Calculated properties

| Formula | Symmetry | System | Theory | Remark | Rigid ΔW_sep per Cr atom (doped minus pure crystal) [eV] | Ideal cleavage strength (rigid separation, estimated at the opening where the r2SCAN stress peaks) [GPa] | Relative change in maximum cleavage stress with respect to the pristine crystal, estimated at the separation where the r²SCAN traction peaks [%] |
|---|---|---|---|---|---|---|---|
| TaN | P-6m2 | cleavage through a sheet of Cr on Ta sites in the (10-10) plane, WC-type structure, 2.95 Cr per nm² or 1 per 4 primitive cells of the plane, neutral cell, cut between atomic planes 1.70 Å apart, with N outermost on one side and Ta on the other | RPBE on rescaled r2SCAN geometries | not checked against measurements; may be of another magnetic state | -1.83 | 44.6 | -19.4 |
| iridium | Fm-3m | cleavage along a (111) plane doped with Cr at Ir sites, Cr areal density 3.91 nm⁻², i.e. 1 per 4 in-plane primitive cells, uncharged cell, interlayer spacing 2.22 Å at the cut | PBEsol on rescaled r2SCAN geometries | not checked against measurements | 0.54 | 45.6 | 2.0 |